compound  space group  functional  result
CoCrS3  P21/m  DFT-r2SCAN  effective density of states at the valence band edge at 300 K 4.7e+19 cm^-3; energy offset ΔE to the next same-spin valence band 0.15 eV; absolute VBM↑–VBM↓ separation 0.31 eV
CaLaPd2Pt6B2  P6/mmm  DFT-r2SCAN  La quadrupolar coupling constant C_Q (absolute value) 55.1 MHz; highest ν_NQR(La) 11.8 MHz; Pd-site V_zz -8.92 ×10²¹ V/m²; EFG asymmetry parameter η at the Pd site 0.00; Pd quadrupolar coupling constant C_Q (absolute value) 142 MHz; highest ν_NQR(Pd) 42.7 MHz
1T-hafnium ditelluride  P-3m1  r²SCAN+rVV10  Hf-site V_zz -10.0 ×10²¹ V/m²; EFG asymmetry parameter η at the Hf site 0.00; Hf quadrupolar coupling constant C_Q (absolute value) 819 MHz; highest ν_NQR(Hf) 175 MHz; Te-site V_zz -2.66 ×10²¹ V/m²; EFG asymmetry parameter η at the Te site 0.00
Li2MnF4  P4322  r²SCAN+U  calculated minimum direct band gap 4.15 eV
PaSeBr2  P21/m  r²SCAN+rVV10 shifted to the HSE06 gap  RI at 589 nm (vibration direction 37° from a) 2.02; index of refraction for b-polarized light (589 nm) 2.18; refractive index at 589 nm at 38° to the c axis 2.21
Ba6Ag5In  Immm  DFT-r2SCAN  unscreened plasma frequency 2.89 eV; r.m.s. Fermi speed 3.64 ×10⁵ m/s; ρ_0 × λ 23.3 ×10⁻¹⁶ Ω m²; minimum unscreened plasma frequency 2.65 eV; maximum plasma frequency 3.23 eV; ρλ along the most favorable axis 19.3 ×10⁻¹⁶ Ω m²
Tl2POF5  I4mm  r²SCAN+rVV10  NN P–O separation 1.54 Å; NN P–F separation 1.67 Å; NN Tl–O separation 2.87 Å
SrZnPBr  R-3m  r²SCAN+rVV10  E_above_hull 59 meV atom⁻¹; E_coh per atom 3.54 eV per atom; ρ_calc 4.28 g/cc
Zr2ZnN  P63/mmc  DFT-r2SCAN  ħω_p (intraband, unscreened) 3.81 eV; minimum unscreened plasma energy over polarizations 2.80 eV; lowest-energy plasmon 15.10 eV; −Re(ε)/Im(ε) at a wavelength of 633 nm 0.05; solar absorptivity of the opaque material 45 %; daylight transmission at 10 nm thickness 27 %
Fr2TaSCl5  I4mm  r²SCAN+SOC  spin splitting ΔE_VB 0.00 meV; conduction band spin-splitting energy 0.00 meV
rock-salt lanthanum monoselenide  Fm-3m  r²SCAN+rVV10  imaginary part of the interband dielectric function at 0.5 eV 8.7; imaginary part of the interband dielectric function at 0.75 eV 4.2; imaginary part of the interband dielectric function at 1 eV 2.5; imaginary part of the interband dielectric function at 1.25 eV 2.0; imaginary part of the interband dielectric function at 1.5 eV 2.2; imaginary part of the interband dielectric function at 2 eV 2.2
MgB7  Imma  DFT-r2SCAN  elastic tensor component C44 153 GPa; elastic tensor component C55 240 GPa; elastic tensor component C66 189 GPa
Sr2ZnSnSe5  Cmc21  r²SCAN+rVV10  m_e* (DOS) 0.17 m0; effective density of states for electrons at T = 300 K 1.7e+18 cm^-3; E_CB2 − E_CB1 0.62 eV; hole mass 0.49 m0; density of states effective mass of holes 0.68 m0; effective density of states at the valence band edge at 300 K 1.4e+19 cm^-3
Na6MgO4  P63mc  DFT-r2SCAN  E_above_hull 13 meV atom⁻¹; E_coh per atom 3.41 eV per atom; ρ_calc 2.62 g/cc
FrNa2Bi  Pmmn  r²SCAN+rVV10  formation energy from the elements -0.5 eV per atom
La2MgMnO6  C2/m  r²SCAN+U  avg. spin mag. moment per Mn (own + induced) 3 μ_B
CeGdAl2O6  Imm2  r²SCAN+U  NN Al–O separation 1.89 Å; NN Gd–O separation 2.33 Å; NN Ce–O separation 2.36 Å
Rb2CmO3  C2/m  DFT-r2SCAN  Bader partial charge averaged over Rb sites 0.81 e; ⟨q_Bader⟩(Cm) 2.18 e; Bader partial charge averaged over O sites -1.27 e
Cs2Ni3Se4  Fmmm  DFT-HSE06  calculated minimum direct band gap 2.31 eV; calculated band gap with SOC 1.95 eV
Na3H2At  I4/mmm  DFT-r2SCAN  valence-band separation E_v1 − E_v2 0.08 eV
TaCo4Al3  I4/mmm  DFT-r2SCAN  magnetic moment 0.3 Bohr magnetons per atom
AuSnSe  Pnma  r²SCAN+rVV10  L* value 76; a* (CIELAB colour) 4; b* (CIELAB color) 0.00; CIELAB chroma C* 4
Mg5Zn4Ga  P4/mmm  DFT-r2SCAN  NN Mg–Zn separation 2.82 Å; NN Mg–Ga separation 2.89 Å
Sc2ZrAu6  C2/m  DFT-r2SCAN  orbital-resolved DOS at E_F for Sc 3d (eV⁻¹ per Sc atom) 0.54; orbital-resolved DOS at E_F for Zr 4d (eV⁻¹ per Zr atom) 0.70; orbital-resolved DOS at E_F for Au 5d (eV⁻¹ per Au atom) 0.049
Ca5Mg2Ni2  Cmce  DFT-r2SCAN  Ni–Ni nearest-neighbor distance 2.26 Å; NN Ca–Ni separation 3.00 Å; NN Ca–Mg separation 3.46 Å
Y8Al3Ge9  C2/m  DFT-r2SCAN  N(E_F) 0.43 per eV per atom
Gd3ScO6  Cmc21  DFT-r2SCAN  Bader partial charge averaged over Gd sites 2.13 e; Bader partial charge averaged over Sc sites 2.00 e; Bader partial charge averaged over O sites -1.40 e
CsNa4Au3F12  Im-3  DFT-r2SCAN  N(E_F) 0.76 per eV per atom
CoFeTa4O12  Cmmm  r²SCAN+U  Co 3d orbital occupancy per atom 7.1; barycentre of the filled part of the Co 3d band referenced to the valence band edge E_v -3.39 eV; Fe 3d orbital occupancy per atom 6.1; barycentre of the filled part of the Fe 3d band referenced to the valence band edge E_v -3.30 eV; Ta 5d orbital occupancy per atom 2.3; barycentre of the filled part of the Ta 5d band referenced to the valence band edge E_v -5.41 eV
NbWSi4  C2/m  DFT-r2SCAN  V/N 14 Å³/atom
Ba2Pt3AuSi4  P-4m2  DFT-r2SCAN  ħω_p (intraband, unscreened) 4.35 eV; minimum unscreened plasma energy over polarizations 2.57 eV; lowest-energy plasmon 12.59 eV; −Re(ε)/Im(ε) at a wavelength of 633 nm 0.44; solar absorptivity of the opaque material 38 %; daylight transmission at 10 nm thickness 35 %
ScCuAg  P4/mmm  DFT-r2SCAN  imaginary part of the interband dielectric function at 3 eV 9.4; imaginary part of the interband dielectric function at 5 eV 8.0